DFT results

Within r2SCAN, NaHg4 [I4/m] is found to have a theoretical density of 10.92 g/cm^3, an energy above the convex hull of competing phases of 0 meV per atom, a cohesive energy of 0.76 eV per atom and a Fermi-level density of states of 0.21 per eV per atom. Li4NiGa2 [R-3m] was studied in r2SCAN, where its theoretical density equals 3.88 g/cm^3, its energy above the convex hull of competing phases equals 31 meV per atom, its cohesive energy equals 2.64 eV per atom and its Fermi-level density of states equals 0.29 per eV per atom.